First-principles data

monoclinic HfO2 in P21/c, Cu on Hf's site, net spin 1 μB at charge 0 and 2 μB at charge -1, in a metastable form at charge -1 / DFT (r2SCAN) (remark: the same atoms are lower as another defect; a lower electronic state was found; the host also self-traps holes; such energies were too low in their lab check) / vertical valence-band-to-defect transition energy, initial charge 0 1.93 eV